Calculated properties

## Cs4KLiGa2F12 (R-3m)
hybrid DFT (HSE06) results
computed band gap: 8.69 eV

## LiSr3Pd2H9 (P4/mmm)
DFT (r2SCAN) results
net moment: 0.00 μB per atom

## Cs8Ta7SbF48 (R-3)
DFT (r2SCAN) results
energy of formation: -3.42 eV per atom

## LiGeSbTe3 (P3m1), start: r²SCAN
GW (G₀W₀@r²SCAN) results
computed band gap: 1.09 eV